{"formula": "Nb8Ni3Ru", "sg": "C2/m", "case": "-1% biaxial strain in the (001) plane", "xc": "GGA-PBEsol", "minimum optical phonon frequency ω_min at the Γ point (imaginary modes negative) [cm^-1]": 87.17}